Computed values

r²SCAN+rVV10 run on clean (001) surface of C54-TiSi₂, tetrakis(dimethylamido)hafnium adsorbed on a full inhibitor layer of acetylacetone (enol) (bound by Hacac → C5H7O2* + H*; 2.6 per nm²), less one molecule per cell,, in-plane cell area 1.57 nm² (remark: the slab has a lower form) finished: d(Hf_ads–Si_surf), shortest = 2.95 angstrom, d(N_ads–Ti_surf), shortest = 2.16 angstrom, precursor Hf height relative to the top of the undisturbed layer (highest heavy atom) = -1.2 angstrom, net Bader charge on the adsorbed molecule = -0.12 e